Computed values

With GGA-PBEsol, we obtain for CHgN2 in I-42d (remark: without LO-TO splitting) a highest-frequency Γ mode without LO–TO splitting of 2029 cm^-1. Calculations on IrCuAl2 in P-6m2 with MACE-MPA-0 (machine-learned potential) yield a compression modulus of 141 GPa. Calculations on AuCs2CuSe2 in C2/m with HSE yield a calculated E_g^dir of 2.453 eV. With r²SCAN+SOC, we obtain for AlGeNi in F-43m (+2.4% uniaxial strain along [110]) a density of states N(E) averaged over approximately E_F ± 0.2 eV of 0.331 states/eV per atom, an average electron speed at the Fermi level of 8.993 10⁵ m/s, a strain energy of 4.212 meV atom⁻¹ and a longitudinal stress in uniaxial tension (+) or compression (−) of 4.067 GPa. With LDA, we obtain for AlGaS2Se in Cm a m_h* (harmonic average over directions) of 0.932 m_e. Calculations on Br2Cs2I4MnSr in I4/mmm with HSE yield a highest phonon frequency at q = 0 for the cell used in the calculation of 180.0 cm^-1 and a largest local spin magnetic moment μ_spin of 4.642 μB. Calculations on Al2ScSn in P4/mmm with HSE yield a calculated E_g of 0.00 eV. Calculations on Al2GaN3 in P4/nmm (-2.4% biaxial strain in the (110) plane) with PET-OMat-S+D3(BJ) (machine-learned potential) yield a κ_l,avg (300 K) of 25.78 W m⁻¹ K⁻¹, an in-plane (⊥ c) lattice thermal conductivity at 300 K of 27.50 W m⁻¹ K⁻¹, a c-axis κ_lat at 300 K of 22.34 W m⁻¹ K⁻¹ and a lattice thermal conductivity (κ_xx + κ_yy + κ_zz)/3 at 300 K with one isotope per element of 25.95 W m⁻¹ K⁻¹.